First-principles data

When orthorhombic Na₃GaBr₄ in Cmmm is calculated with r²SCAN+rVV10, the formation energy is -1.45 eV per atom.
When tetragonal SrPdZn₆ in P4/mmm is calculated with DFT-r2SCAN, the formation energy is -0.24 eV per atom.
We ran DFT-r2SCAN on cubic CsK₂IrH₆ in Fm-3m and found that its formation energy is -0.42 eV per atom.
We ran DFT-r2SCAN on CaNiCu in Cm and found that its formation energy is -0.06 eV per atom.
When Cs6V3Br14 in P3 is calculated with r²SCAN+U+rVV10, the formation energy is -1.55 eV per atom.
We ran DFT-r2SCAN on orthorhombic Ca₅RhPd₂ in Pbam and found that its formation energy is -0.46 eV per atom.
We ran r²SCAN+rVV10 on orthorhombic PbCdOF₂ in Cmcm and found that its formation energy is -2.07 eV per atom.
We ran DFT-r2SCAN on orthorhombic Y₂CoSi₃ in Fmmm and found that its formation energy is -0.77 eV per atom.
When C18H22N8O2S2 in P-1 is calculated with r²SCAN+rVV10, the formation energy is -0.12 eV per atom.
When monoclinic Nd₃VO₄Se₃ in Pm is calculated with DFT-r2SCAN, the formation energy is -2.65 eV per atom.
When orthorhombic Ti₂ZnN in Cmcm is calculated with DFT-r2SCAN, the formation energy is -1.18 eV per atom.
When Sr2CrOsO6 in R-3 is calculated with r²SCAN+U, the formation energy is -2.48 eV per atom.
We ran DFT-r2SCAN on hexagonal NaTl in P6₃/mmc and found that its formation energy is -0.12 eV per atom. In the lab, NaTl (B32, Fd-3m) shows a formation enthalpy of -37.6 kJ/mol.
We ran r²SCAN+rVV10 on monoclinic LiTl₂BiBr₆ in P2₁/c and found that its formation energy is -1.07 eV per atom.
We ran DFT-r2SCAN on hexagonal Ti₂AuN in P6₃/mmc and found that its formation energy is -1.22 eV per atom.
When trigonal Sr₂PtSn₆ in P-3m1 is calculated with DFT-r2SCAN, the formation energy is -0.50 eV per atom.
We ran DFT-r2SCAN on monoclinic Mn₂Pd₈Al in C2/m and found that its formation energy is -0.47 eV per atom.
When monoclinic C₅H₅CuIN₃O in C2/c is calculated with r²SCAN+rVV10, the formation energy is -0.18 eV per atom.
We ran r²SCAN+rVV10 on Sr2CeThAs4 in P2/m and found that its formation energy is -1.56 eV per atom.
When monoclinic BaSO₃ in P2₁/m is calculated with DFT-r2SCAN, the formation energy is -2.36 eV per atom. Experiment gives it a formation enthalpy of -282.5 kcal/mol (298 K).
We ran DFT-r2SCAN on orthorhombic Y₆Co₂Sb in Immm and found that its formation energy is -0.33 eV per atom.
When monoclinic Ti₈MoSi₂ in C2/m is calculated with DFT-r2SCAN, the formation energy is -0.30 eV per atom.
When monoclinic Hf₃NiPd₃As₄ in Pm is calculated with DFT-r2SCAN, the formation energy is -0.82 eV per atom.
We ran DFT-r2SCAN on tetragonal Co₂RhPt in I4/mmm and found that its formation energy is -0.07 eV per atom.